DFT results

bare Rh(111) surface, recoil ejection of Rh from the surface, surface-normal outward recoil of the topmost Rh (9 Rh-Rh bonds to the surface), lateral cell 0.75 nm², 0 K by r²SCAN molecular dynamics (remark: this method missed its lab check on differences between elements' cohesive energies) => threshold recoil energy 7.18 eV, minimum recoil energy for ejection over the removal energy at frozen geometry 1.04
rutile TiO2, Pt dopant on a Ti site (Pt_Ti), charge -1, spin 1/2, about D2h symmetry, nucleus: Ti with 6 O at 1.91 to 2.01 Å, 2.95 Å from the atom with the most spin, mean of 2 alike by HSE06 hybrid DFT (remark: hardly checked against measurements for such a metal; much of the isotropic part may be the PAW potential's error; the orbital term is left out, and may be large) => principal value of A(⁴⁷Ti) with the smallest magnitude 0.45 MHz, intermediate-magnitude principal value of the ⁴⁷Ti hyperfine tensor 1.40 MHz, principal titanium-47 hyperfine parameter of greatest magnitude 1.86 MHz, core correction A_1c to the isotropic ⁴⁷Ti HFCC 1.52 MHz
bare α-quartz SiO2(0001) with a siloxane-bridged termination, one impact of a neutral 25 eV Ar atom, incident along the normal, aimed at a point 0.1 Å from the highest Si atom, on a line that passes 1.57 Å from O at the top and 1.51 Å from O 0.1 Å below the top, slab at 0 K, depths below the host's highest atom, negative above it by r²SCAN molecular dynamics (remark: one trajectory, not a mean) => projectile's kinetic energy 57.5 fs into the simulation 2.92 eV, projectile's kinetic energy 74 fs into the simulation 2.97 eV
diffusion of the pair of substitutional W and a vacancy on Ni sites in bulk MnP-type NiSi by DFT (PBEsol) (remark: not checked against measurements) => E_m 2.03 eV